DFT results

[DFT (r2SCAN)] Nb7Co6 mu phase, at 8 GPa: relative volume variation = -3.279 %